Computed values

the rutile modification of TiO2 ((001) film strained 50% of the way to the lattice of RhO2, space group P42/mnm) was studied in r²SCAN+rVV10 (remark: not checked against measurements), where its strain energy relative to the stress-free cell equals 11.4 meV per formula unit, its mean in-plane stress (positive if tensile) equals -5.0 GPa and its imposed biaxial strain (positive if tensile) equals -1.22 %. Within HSEsol, a Li atom occupying a Zn lattice site paired with the H interstitial in InGaZnO4 (P2/m) (with its cations ordered, in its lowest form at each charge) (remark: not checked against measurements) is found to have a relaxation volume (charge 0) of -0.3 Å³, a slope of the formation energy with tensile biaxial strain in the (001) plane (charge 0) of 30 meV/% and a slope of the formation energy with tensile strain under uniaxial stress along [100] (charge 0) of 3 meV/%. A free-standing 0.75 nm diameter [100] nanowire of Cu (Fm-3m) (14 atoms per repeat, 300 K, current along the wire) was studied in PBEsol on rescaled r²SCAN geometries (remark: not checked against measurements), where its ballistic conductance equals 6.72 G₀, its ballistic conductance per cross-sectional area equals 1.17 ×10¹⁵ S/m², its ratio to the bulk's ballistic conductance per area equals 1.05 and its ratio to the bulk's conductivity (at the same constant relaxation time) equals 0.864. Within r²SCAN on HSE06 geometries, B on Si's site next to Ge on Si's site in alpha-quartz SiO2 (P3221) (charge +1, spin 1, about C1 symmetry) (remark: HSE06, which gave the structure, may spread the hole too far) is found to have a net spin on all the B atoms of -0.03 electrons, a net spin on all the Ge atoms of 0.00 electrons, a net spin on all the O atoms of 2.06 electrons and a net spin on all the Si atoms of -0.02 electrons. Within a mean-field microkinetic model on r²SCAN+rVV10//rev-vdW-DF2 (worse than guessing on published processes), thermal ALD of Ru on Ru(0001) from Ru(Me-amd)2(CO)2, then Si2H6 (doses: 10 Pa for 2 s then 100 Pa for 10 s, with 5 s purges, Me-amd: N,N'-dimethylacetamidinate) (remark: this model missed its lab check; the model has no sink for the precursor's carbon, so any that stays limits growth; no growth of Ru, with solid Si3N4 favoured; that may be false, as this functional puts deposition too far uphill) is found to have a net Ru growth per cycle (100 °C) of 0.00 atoms/nm². Within PBE0-D3(BJ)//ωB97X-D3(BJ), the gas-phase ion-pair formation e⁻ + HfCpF2 → HfCpF⁺ + F⁻ + e⁻ (remark: not checked against measurements) is found to have a thermochemical threshold energy at 0 K of 9.86 eV. a freestanding (110)-oriented monoclinic ZrO2 (P21/c) thin film with a thickness of 8 cation layers (with 1 × (O replaced by 2 F) on each face per 39 Å² cell) was studied in r²SCAN+rVV10 (remark: not checked against measurements), where its surface stress along the cell's 5.29 Å edge (positive if tensile) equals -0.83 N/m, its surface stress perpendicular to the cell's 5.29 Å edge (positive if tensile) equals 0.83 N/m and its magnitude of the shear surface stress along the cell's 5.29 Å edge equals 0.32 N/m. a single Mn adatom on free-standing graphene containing a reconstructed V2(555-777) divacancy was studied in r²SCAN+rVV10 (remark: this method missed its lab check; a lower path may be missing), where its energy relative to the free atom (at the transition state for passing through) equals 1.45 eV, its energy relative to bulk Mn (at the transition state for passing through) equals 4.90 eV and its energy relative to an adatom on the pristine sheet (at the transition state for passing through) equals 1.86 eV.